DFT results

Crystal  Space group  System  Method  Remark  Result
reaction Al(CH3)2Cl* → Al(CH3)Cl* + CH3* on Al/Sc-terminated Al3Sc(111) precovered with 2.5 (MeCp) per nm²  -  2.03 nm² of surface per periodic cell  harmonic transition-state theory on optB88-vdW//rev-vdW-DF2  the same calculation in rev-vdW-DF2 missed its lab check on clean surfaces' barriers; the surface itself rearranges; the layer rearranges into a higher form than its reference, and a lower one may exist; may include a further rebuilding of the surface; any barrier to entering the layer is left out; may be too fast, as any rise to the separated fragments isn't counted  log10(sr) at 300 °C, with sr the reactive sticking coefficient without blocking by the layer -3.3
rhombohedral Bi2Se3  R-3m  interstitial Ti  r2SCAN+rVV10 with HSE06 band edges  a lower state may be missing; a charge may not be stable; unreliable, as a larger cell changes the relaxation energy greatly; this method missed its lab check on levels  reorganization energy for electron capture by the q = +4 defect 0.11 eV; average phonon energy ⟨ħω⟩ for electron trapping at a defect of charge +4 19 meV
Si at the C site near the SiO2/polar 4H-SiC interfaces, model no. 3  -  3.0 Å from interface 2 toward the 4H-SiC bulk, C face (000-1) of 4H-SiC in contact with SiO2, Si-coordinated site, CN = 4  HSE06  one site in one model; this method missed its lab check  U_eff = E(q+1) + E(q−1) − 2E(q) at q = +1 0.62 eV; U_eff = E(q+1) + E(q−1) − 2E(q) at q = 0 2.88 eV
an uncharged 180° domain wall in an SnS-type monolayer of GeS  -  at +2% strain along the armchair axis with the other axis held, started between two rows, two walls per 6 cells  r2SCAN+rVV10  not checked against measurements; the wall may be at a saddle, and functionals differ widely  domain-wall energy per unit length (negative when stripes are favoured) 173.82 meV/Å; ratio of the peak polar displacement between domain walls to that of the monodomain layer 1.04